SiH2Cl2 adsorbed on Si-terminated TaSi2(10-12) precovered with 15.7 F per nm², supercell area of 1.53 nm² by rev-vdW-DF2 (remark: the surface itself rearranges; the layer rearranges into a lower form than its reference; it may split as it lands; the search may have missed a lower arrangement of the layer; may include a further rebuilding of the surface) -> longest Cl–Si bond in the adsorbed species 2.06 Å, longest Si–H bond in the adsorbed species 1.49 Å